Ge₆Hf₂Ta in C222, orthorhombic, neutral v_Hf defect, supercell of 36 atoms; GGA-PBEsol; density of states within about 0.4 eV of the Fermi level: 0.342 states/eV per atom
MoP₂Pd in P6₃/mmc, hexagonal, neutral Pᵢ defect, supercell of 32 atoms; r²SCAN; density of states within about 0.4 eV of the Fermi level: 0.321 states/eV per atom
TiMoSi3C5 in P3m1, Bi substituting for Ti, 1 in 4; SG4; density of states within about 0.4 eV of the Fermi level: 0.303 states/eV per atom
AgPdSc in Cmcm, orthorhombic, neutral v_Ag defect, supercell of 36 atoms; GGA-PBEsol; density of states within about 0.4 eV of the Fermi level: 0.485 states/eV per atom
TaV2SnS8 in P2/m; BEEF-vdW; density of states within about 0.4 eV of the Fermi level: 0.528 states/eV per atom; spin polarisation near the Fermi level: 69.66 %; largest spin moment on one atom: 1.543 μB
Mg14GaSn in Amm2, neutral Mg vacancy (site 7 of 7), 32-atom cell; DFT-LDA; density of states within about 0.4 eV of the Fermi level: 0.344 states/eV per atom
C₄SiTaTi₆ in P6̄m2, hexagonal, neutral v_C defect (site 1 of 2), supercell of 48 atoms; GGA-PBEsol; density of states within about 0.4 eV of the Fermi level: 0.496 states/eV per atom
Ge₄La₂Mn₃Zn in P4̄m2, tetragonal, neutral v_Ge defect (next to 1 Ge and 4 Mn), supercell of 30 atoms; GGA-PBEsol; density of states within about 0.4 eV of the Fermi level: 0.707 states/eV per atom; spin polarisation near the Fermi level: -26.92 %; net spin moment of the cell: 24.67 μB; largest spin moment on one atom: 3.281 μB
Ag₄Zn in C2/m, monoclinic, Li_Ag defect (next to 8 Ag and 4 Zn), on 1 of 28 sublattice sites; GGA-PBEsol; density of states within about 0.4 eV of the Fermi level: 0.265 states/eV per atom
Ti3CrTe8 in R-3m, neutral Te vacancy (next to 1 Cr and 2 Ti), 24-atom cell; r2SCAN+rVV10; density of states within about 0.4 eV of the Fermi level: 0.373 states/eV per atom; spin polarisation near the Fermi level: 28.00 %; net spin moment of the cell: 6.735 μB; largest spin moment on one atom: 3.483 μB
CCr₃N₆W₄ in P3m1, trigonal, substitutional vanadium on the W site (site 3 of 4), dopant: V, 8.33%; r²SCAN (remark: doubtful: the cell isn't fully relaxed); density of states within about 0.4 eV of the Fermi level: 0.423 states/eV per atom; spin polarisation near the Fermi level: 19.27 %; net spin moment of the cell: 12.07 μB; largest spin moment on one atom: 2.485 μB
Sr2Au3Sn4Ge in P-4m2, neutral Ge-on-Au antisite (5-fold site), 30-atom cell; TASK; density of states within about 0.4 eV of the Fermi level: 0.282 states/eV per atom
IrMo₄Nb₂Rh in Pm, monoclinic; r2SCAN+SOC; density of states within about 0.4 eV of the Fermi level: 0.992 states/eV per atom
Au₂CaSr₂ in P4/mbm, tetragonal, Ta_Ca defect, on 1 of 6 sublattice sites; r²SCAN; density of states within about 0.4 eV of the Fermi level: 0.643 states/eV per atom
CS₃Te₃Y₈ in R3̄m, rhombohedral, P_S defect, on 1 of 6 sublattice sites; r²SCAN; density of states within about 0.4 eV of the Fermi level: 0.447 states/eV per atom
MnPd₂Pt in P4/mmm, tetragonal, neutral v_Pt defect, supercell of 32 atoms; r²SCAN; density of states within about 0.4 eV of the Fermi level: 0.722 states/eV per atom; spin polarisation near the Fermi level: -7.84 %; net spin moment of the cell: 38.34 μB; largest spin moment on one atom: 4.104 μB